{"formula": "free-standing (100) slab of monoclinic (P21/c) Hf0.5Zr0.5O2 with 6 cation layers", "case": "alternating Hf and Zr planes, 1 O replaced by NH per 27 Å² cell on each surface", "xc": "r²SCAN+rVV10", "remark": "not checked against measurements", "avg. cation Bader charge, cation layer no. 1 from surface, avg. of both faces [e]": 2.52, "avg. cation Bader charge, cation layer no. 2 from surface, avg. of both faces [e]": 2.61, "avg. cation Bader charge, cation layer no. 3 from surface, avg. of both faces [e]": 2.66}
{"formula": "Cr adatom on substrate-free graphene with a 5/7-ring tilt grain boundary of misorientation 21.8°", "case": "as adsorbed", "xc": "r²SCAN+rVV10", "Bader charge of Cr [e]": 0.97, "Cr magnetic moment (Hirshfeld) [μB]": 4.27, "net spin magnetization [μB]": 4, "shortest Cr-C distance [angstrom]": 2.29}